| crystal | symmetry | case | theory | remark | highest phonon wavenumber at q = 0 (without LO–TO splitting) [cm⁻¹] |
|---|---|---|---|---|---|
| In$_{2}$GaAlS$_{6}$ | No. 187 | at 1 GPa | GGA-PBEsol | without LO-TO splitting | 452 |
| MoAg | No. 65 | - | PET-MAD-S 1.6 (machine-learned potential) | without LO-TO splitting | 184 |